DFT results

1. GaAlAs2 (P-4m2) with C on 3.12% of the As sites (6.8×10²⁰ cm⁻³), ordered alloy, periodic array of neutral dopants, at the undoped r2SCAN lattice, no spin-orbit coupling: TASK on r2SCAN geometries (remark: the same calculation in HSE06 missed its lab check) m*_opt (holes) 0.493 m0, intraband plasma frequency 1.38 eV
2. Te-site-doped 2H-MoTe2 (P63/mmc) with an atomic ratio Sb/(Te + Sb) of 2.08% (5.4×10²⁰ cm⁻³), bulk layered compound, periodic impurities in the neutral charge state, lattice vectors from r2SCAN+rVV10 before doping, SOC off: TASK on r2SCAN+rVV10 geometries (remark: the same calculation in HSE06 missed its lab check; the mass is rough, as the band is strongly mixed; the sampled k-points may miss some valleys) m*_opt (holes) 1.09 m0, intraband plasma frequency 0.827 eV
3. P-site-doped BP (F-43m) with 6.7×10²⁰ Si atoms per cm³ (1.56% of that sublattice), without spin-orbit coupling, periodic arrangement of neutral dopant atoms, undoped bulk r2SCAN cell dimensions: TASK on r2SCAN geometries (remark: the same calculation in HSE06 missed its lab check) m*_opt (holes) 0.367 m0, intraband plasma frequency 1.59 eV
4. Ga-doped Si3Ge (P-4m2, 0.521% of Si sites substituted, 1.9×10²⁰ cm⁻³), chemically ordered alloy, neutral supercell dopants, site coordinated by 2 Si + 2 Ge, host r2SCAN lattice constants, mm2 site symmetry, SOC neglected: r2SCAN (remark: the same calculation in HSE06 missed its lab check; another form is close in energy, and other methods may prefer it) m*_opt (holes) 0.320 m0, intraband plasma frequency 0.901 eV
5. AlAs (F-43m) with Mg on 6.25% of the Al sites (1.4×10²¹ cm⁻³), periodic array of neutral dopants, at the undoped r2SCAN lattice, no spin-orbit coupling: r2SCAN (remark: the same calculation in HSE06 missed its lab check) m*_opt (holes) 0.625 m0, intraband plasma frequency 1.73 eV